Sb₄Te₃Se₃ in R3m, rhombohedral, temperature: 600, bands: hse06, doping: 20 by Boltzmann transport at a constant relaxation time (r2SCAN's bands fitted to HSE06's, with spin-orbit coupling) → S (p-type, 10²⁰ cm⁻³, 600 K, constant τ) 168 μV/K, hole m*_cond at p = 10²⁰ cm⁻³ and 600 K 0.22 mₑ, N_v*K* for holes (p = 10²⁰ cm⁻³, T = 600 K) 6.6, p-type PF_max (600 K, τ = 10 fs) 36.5 μW/(cm K²), maximum p-type power factor along the best axis at 600 K (τ = 10 fs) 40.9 μW/(cm K²), p-type power factor anisotropy at 600 K (best-axis peak over worst-axis value at the same doping) 1.5
lutetium monobismuthide in P-6m2, hexagonal, temperature: 600, bands: hse06, doping: 20 by Boltzmann transport at a constant relaxation time (r2SCAN's bands fitted to HSE06's, without spin-orbit coupling) → S (p-type, 10²⁰ cm⁻³, 600 K, constant τ) 43 μV/K, hole m*_cond at p = 10²⁰ cm⁻³ and 600 K 0.07 mₑ, N_v*K* for holes (p = 10²⁰ cm⁻³, T = 600 K) 6.0
HfTeS in P2/m, monoclinic, temperature: 600, bands: hse06, doping: 20 by Boltzmann transport at a constant relaxation time (r2SCAN's bands fitted to HSE06's, with spin-orbit coupling) → S (p-type, 10²⁰ cm⁻³, 600 K, constant τ) 106 μV/K, hole m*_cond at p = 10²⁰ cm⁻³ and 600 K 0.32 mₑ, N_v*K* for holes (p = 10²⁰ cm⁻³, T = 600 K) 1.7, p-type PF_max (600 K, τ = 10 fs) 10.7 μW/(cm K²), maximum p-type power factor along the best axis at 600 K (τ = 10 fs) 37.0 μW/(cm K²), p-type power factor anisotropy at 600 K (best-axis peak over worst-axis value at the same doping) 417.7
yttrium monoarsenide in P-6m2, hexagonal by Boltzmann transport at a constant relaxation time (r2SCAN's bands fitted to HSE06's, with spin-orbit coupling) → S (p-type, 10²⁰ cm⁻³, 600 K, constant τ) 50 μV/K, peak σS² along the most favorable axis relative to σS² along the least favorable axis at equal n-type doping (600 K) 1.0, complexity factor N_v*K* at an electron doping level of 10²⁰ cm⁻³ and T = 600 K 10.8, N_v*K* for holes (p = 10²⁰ cm⁻³, T = 600 K) 3.0